DFT results

We ran r2SCAN meta-GGA on YSc7In4N12 (I4mm, no. 107) and found that its Sc2InN3–Y2InN3 mixing energy (P4/mmm endmembers as reference) is 15.49 meV atom⁻¹. When Y5Sc3In4N12 (I-4m2, no. 119) is calculated with HSEsol (remark: doubtful: it includes the strain energy of another functional's geometry), the Sc2InN3–Y2InN3 mixing energy (P4/mmm endmembers as reference) is 29.64 meV atom⁻¹.